Computed values

| compound | space group | case | functional | result |
|---|---|---|---|---|
| rhombohedral SrPdCl6 | No. 148 | - | GGA-PBEsol | Hill shear modulus 8.97 GPa; Young's modulus (Voigt–Reuss–Hill average) 24.14 GPa; elastic stiffness constant C11 38.04 GPa; elastic stiffness constant C12 17.16 GPa; elastic stiffness constant C13 20.00 GPa |
| orthorhombic LaYMn2Co2P4 | No. 21 | - | GGA-PBEsol | bulk modulus K 138 GPa |
| cubic argon (Ar) | No. 223 | at 6 GPa | LDA | V/N 22.6 Å³/atom |
| trigonal B4N2PAs | No. 156 | +1.5% shear strain between [11-20] and [0001] | GGA-PBEsol | lowest q = 0 optical phonon frequency ν_opt (minus sign if imaginary) 126.5 cm⁻¹ |
| trigonal La2LuO3 | No. 164 | - | HSEsol+SOC | DOS within ~0.2 eV of EF 0.392 states/eV per atom |
| In4NP2Sb | P-4m2 | - | SevenNet-l3i5 (machine-learned potential) | E_form -0.01 eV atom⁻¹ |
| orthorhombic TaWTi2Si4 | No. 25 | - | r²SCAN | E_form -0.30 eV atom⁻¹ |
| tetragonal W5Cr | No. 123 | - | PET-OMat-S (machine-learned potential) | Hill shear modulus 128.3 GPa; Young's modulus (Voigt–Reuss–Hill average) 334.1 GPa; elastic stiffness constant C11 470.2 GPa; elastic stiffness constant C12 183.4 GPa; elastic stiffness constant C13 188.8 GPa; elastic stiffness constant C33 475.1 GPa |
| PdAu | R-3m | - | r2SCAN+rVV10 | DOS within ~0.4 eV of EF 0.765 states/eV per atom |
| orthorhombic ordered Mg0.75Cd0.25Se | No. 65 | - | HSE | theoretical smallest direct gap 1.762 eV |
| tetragonal ScZrTaO6 | No. 102 | -1.2% biaxial strain in the (001) plane | r²SCAN | lowest q = 0 optical phonon frequency ν_opt (minus sign if imaginary) 65.32 cm⁻¹ |
| MgMn2O3 | C2/m | - | HSE | theoretical bandgap 3.40 eV |